Calculated properties

ScSiSe3 (space group R-3, no. 148) was studied in r2SCAN+rVV10, where its net magnetization equals 0.00 μB/atom.

Within DFT (r2SCAN), Pd4AgHg3 (space group Cmmm, no. 65) is found to have a crystallographic density Dx of 13.78 g/cm3, a formation energy ΔEcp relative to the most competing phases of -6 meV atom⁻¹, a cohesive energy (E_coh) of 2.80 eV atom⁻¹ and a total DOS at the Fermi energy of 0.23 per eV per atom.

Fe4Sb5Te3 (space group P1, no. 1) was studied in DFT (r2SCAN), where its bulk elastic modulus equals 59 GPa.

Within DFT (r2SCAN), TaNbN2 (space group Pmm2, no. 25) is found to have a bulk elastic modulus of 346 GPa.